Calculations on MgHfIrIn in F-43m with GGA-PBEsol yield an average electron effective mass of 1.05 m_0.

With HISS+SOC, we obtain for BeCdO2 in Pmn2_1 (remark: without LO-TO splitting) a highest-frequency Γ mode without LO–TO splitting of 866 cm^-1.

With HSE, we obtain for In2Al2AsSb3 in Pmm2 a calculated band gap of 0.98 eV.

With HSE, we obtain for BaSrYAsO6 in F-43m a calculated band gap of 5.69 eV.

Calculations on Cs2MgI3Cl in Immm with r²SCAN yield a highest zone-center phonon frequency of the computed cell of 192.5 cm^-1 and a mixing enthalpy with respect to I4/mmm Cs2MgCl4 and I4/mmm Cs2MgI4 of 1.010 meV atom⁻¹.

With GGA-PBEsol, we obtain for K2InBiI4Br2 in P1 a hole effective mass (harmonic mean over directions) of 0.172 m_0, a modulus of rigidity (Hill average) of 4.40 GPa, a Young's modulus (Voigt–Reuss–Hill average) of 11.95 GPa, a highest zone-center phonon frequency of the computed cell of 132.9 cm^-1, a mixing enthalpy with respect to R3 K2InBiBr6 and R3 K2InBiI6 of 3.453 meV atom⁻¹ and an isotropic Poisson ratio (VRH) of 0.358.

Calculations on Cs4Rb2OTe2 in C2/m with r²SCAN yield a highest zone-center phonon frequency of the computed cell of 236.5 cm^-1 and a mixing enthalpy with respect to P-3m1 Cs6OTe2 and P-3m1 Rb6OTe2 of 5.561 meV atom⁻¹.

Calculations on ScNbO4 (scandium niobate) in C2/m with DFT-LDA (remark: doubtful) yield a hole effective mass (harmonic mean over directions) of 5.113 m_0.

Calculations on Ba2SrAs2 in P-3m1 with GGA-PBEsol yield an atomic volume of 35.0 Å3/atom.

With r²SCAN, we obtain for ZrFe4Au in F-43m (-0.5% equibiaxial strain in (001)) (remark: without LO-TO splitting) a highest-frequency Γ mode without LO–TO splitting of 360 cm^-1.

Calculations on CrCdInF6 in P312 (keeping the MoCdInF6 lattice) with HSE yield a lowest Γ-point phonon frequency excluding acoustic modes (imaginary reported as negative) of 30.58 cm^-1.

With GGA-PBEsol, we obtain for Ti2NbSn in P4/mmm an elastic constant C13 of 90.37 GPa, an elastic constant C33 of 217.7 GPa, an elastic constant C44 of 77.15 GPa, a Drude plasma energy ħω_p averaged over directions of 4.018 eV, a Drude plasma frequency for light polarized in the basal plane of 4.178 eV and a ħω_p,c of 3.676 eV.

Calculations on Li2CaThTe4 in P2/m with GGA-PBEsol (remark: doubtful) yield a static dielectric constant of 18.7.

Calculations on Pb3Sc4O9 in R-3 with r²SCAN yield an average electron effective mass of 0.42 m_0.

Calculations on Gd3Cu2AgO6 in C2/m with HSE yield a ΔEf of -2.36 eV/atom.

With r2SCAN+SOC, we obtain for LaRh2Zn4 in I4/mmm a near-Fermi-level density of states (DOS, window half-width ≈ 0.2 eV) of 0.506 states/eV per atom.